Bi12AlO20 (space group No. 197) by r2SCAN => total magnetic moment per atom 0.0 μB per atom